Calculated properties

At the r²SCAN on HSE06 geometries level, the (Mg_Al + Sc_Al) complex in aluminum nitride (charge 0, spin 1/2, about Cs symmetry, nucleus: N with 3 Al at 1.90 to 1.91 Å and 1 Mg at 2.21 Å, with the most spin) (remark: in a test radical the isotropic part was over 25% off the all-electron value) shows a ¹⁴N Fermi contact hyperfine constant of 30.3 MHz and a nitrogen-14 anisotropic hyperfine parameter (A∥ − a)/2 of 26.2 MHz.